DFT results

## Cl5 Cu2 Fr2 [#74]
r²SCAN+rVV10 results
volume magnetization μ$_{0M}$: 0.031 T
spin polarization at E$_F$: -70 %

## Ba1 Ca1 F5 [#47]
r²SCAN results
volume magnetization μ$_{0M}$: 0.11 T
spin polarization at E$_F$: -100 %